Calculated properties

We ran HSE06@PBE on cubic CsPbBr3 and found that its calculated band gap Eg is 1.95 eV. We ran GGA-PBE on Hf3ZrN2 (Amm2) (-1.5% (100) biaxial strain) and found that its average DOS within approximately ±0.2 eV of the Fermi level is 0.445 states/eV per atom, its strain energy is 9.353 meV per atom and its mean biaxial stress (tension positive) is -6.389 GPa. When Ge7C (Amm2) is calculated with r²SCAN, the E_f is 0.33 eV per atom. We ran MACE-MPA-0 (machine-learned potential) on YAlSi2O7 (C2) and found that its Hill-averaged shear modulus GH is 72.47 GPa, its Hill-averaged Young's modulus is 188.1 GPa, its ν_VRH is 0.298, its longitudinal acoustic velocity (polycrystalline average) is 8.136 km s⁻¹, its aggregate shear-wave velocity VS is 4.368 km s⁻¹ and its ΘD (elastic) is 647.3 K. When hexagonal BN (under uniaxial strain of +3% in the [0001] direction, other dimensions fixed) is calculated with GW (G0W0@PBE), the calculated band gap Eg is 5.33 eV. Experiment gives unstrained BN (hexagonal, P63/mmc) a band gap of 6.4 eV (approximate). When SnO2 (P4_2/nmc) is calculated with LDA+U, the effective mass of electrons is 0.15 m0. In experiments on SnO2 (P42/mnm), the electron mass is 0.3 m_e (density-of-states). When AlBP2 (P3m1) (+1% biaxial strain in the (0001) plane) is calculated with r²SCAN, the direction-averaged hole mass mh (harmonic mean) is 0.425 m0, the strain energy is 2.311 meV per atom and the mean biaxial stress (tension positive) is 2.366 GPa. We ran RPBE on Nb3CrN4 (Imm2) (-1% biaxial strain in the (010) plane) and found that its DOS(EF) is 0.356 states/eV per atom.